Simulation summary

OH-terminated α-cristobalite SiO2(101) bearing 4.9 single Si–OH groups per square nanometer, Sn atom (in C4H12N2Sn; bonded to 2 N, and to O of the surface) of the adsorbed product of the step O-Sn(NMe2)3* + H → O-Sn(NMe2)2* + HNMe2 (earlier: Sn(NMe2)4 binds at O-H and loses NMe2 as HNMe2), coverage 0.61 per nm² by r²SCAN ΔSCF on r²SCAN+rVV10 geometries (remark: not checked against measurements; the product may have lower forms) -> core-level Sn 3d5/2 binding-energy shift (relative to Sn bonded to 4 N in gaseous Sn(NMe2)4) 0.45 eV, initial-state part of the Sn 3d5/2 shift (relative to Sn bonded to 4 N in gaseous Sn(NMe2)4) 1.03 eV, final-state (screening) part of the Sn 3d5/2 shift (relative to Sn bonded to 4 N in gaseous Sn(NMe2)4) -0.58 eV
Si nitride Si-N scission by HF (Si(NH2)(OH)2-NHSiH3 cluster, aqueous phase), 3 further explicit waters, etchant at 1 mol/L, associative path by LC-ωPBE-D3(BJ)/SMD//B3LYP-D4 (remark: this method missed its lab check; probably overstates the barrier, as another protonated group would leave first; ωB97M-V's Si-N barriers are far below those from measured etch rates) -> activation free energy at 25 °C (largest rise from the reactants or any earlier minimum) 57.1 kJ mol⁻¹, log10 of the Eyring rate constant per bond (s⁻¹) at 25 °C and 1 M etchant 2.8